β-magnesium molybdate, Pd on the Mg site (Pd_Mg) (site 1 of 2), 1-in-4 replacement
functional: PBEsol
net spin moment of the cell: 2 μB
largest spin moment on one atom: 1.204 μB

V3Al (P4/mmm), (110) surface, 8.6 Å film
functional: r2SCAN
surface energy: 2.5 J/m2

Na3TeF (Pm-3m)
functional: r2SCAN
volume: 20 Å³/atom

V5S8 (pentavanadium octasulfide) (C2/m), Ni on the vanadium site (Ni_V) (site 1 of 3), 1-in-10 replacement
functional: PBEsol
lattice constant a: 11.09 Å
lattice constant b: 6.495 Å
lattice constant c: 7.698 Å
mean distance from the doped site to its 6 nearest neighbours: 2.333 Å
change in volume per atom: -1.678 %